Simulation summary

1. In2SnBr6 [R3, rhombohedral]: HSE06+D3 formation energy -0.83 eV per atom
2. TlAc3O6 [Cmc21], neutral O vacancy: r²SCAN change of the net moment by a vacancy 0.00 μB
3. Pd2SnSb [P-6m2, hexagonal]: r²SCAN net magnetic moment 0.00 μB per atom
4. ordered ZnTe0.5Se0.5(11-20) [R3m, rhombohedral]: RPBE (remark: relaxed again to a volume 11% larger than its try's) adsorption energy of H by RPBE 1.59 eV
5. V3SeCl7 [P3m1, trigonal]: HSE06 calculated band gap 2.13 eV
6. Li2SrSnSe4 [I-42m]: HSE06 calculated least direct gap 2.62 eV
7. BaSr2O3 [P-3m1, trigonal]: HSE06 calculated least direct gap 4.15 eV, calculated band gap with spin-orbit coupling 4.10 eV
8. LaIr2As2 [P4/nmm]: r2SCAN+rVV10 net magnetic moment 0.00 μB per atom
9. CeMnSn [C2/m]: r²SCAN bulk modulus 73 GPa
10. Li3Rh2Bi2 [R-3m, rhombohedral]: r²SCAN volume 17.6 Å³ per atom
11. BaCd2V2O8 [I4_1/acd, tetragonal]: r2SCAN+U shear modulus 28 GPa, Young's modulus 76 GPa
12. TaNb4W4 [I4/mmm, tetragonal]: r²SCAN net magnetic moment 0.00 μB per atom